DFT results

Compound, Symmetry, Functional, Conduction-band effective mass [m₀]
DyErCu2O2Se2, P4mm, DFT-r2SCAN, 0.27
CsCu2BrCl2, P2_1/m, r2SCAN+rVV10, 0.43
rubidium germanium iodide, Pm-3m, r2SCAN+rVV10, 0.17
WMo2Se2S4, P3m1, r2SCAN+rVV10, 0.66
KPuBr4, C2/m, r2SCAN+rVV10, 7.30
MnPaTiO6, C2/c, r2SCAN+U, 3.10
Ti2O2(PO4), C2/m, r2SCAN+U, 2.20
Ba6Nb5S17, P1, r2SCAN+rVV10, 2.40